Calculated properties

a Si vacancy near the interface of SiO2 on 4H-SiC(1-100) (3.7 Å into the 4H-SiC from interface 1, at a site bonded to 4 C) was studied in r2SCAN meta-GGA (remark: one site in one model; the same calculation in HSE06 missed its lab check), where its Fermi level above the 4H-SiC VBM at which charge states -1 and -2 have equal formation energy equals 1.88 eV and its Fermi level above the 4H-SiC VBM at which charge states -2 and -3 have equal formation energy equals 2.50 eV.